Compound  System  Method  Remark  Thermochemical threshold energy at 0 K [eV]
the gas-phase ion-pair formation e⁻ + SiCl3(dmp) → SiCl2(dmp)⁺ + Cl⁻ + e⁻  dmp: 3-dimethylaminopropyl  r2SCAN-D4//ωB97X-D3(BJ)  not checked against measurements  5.52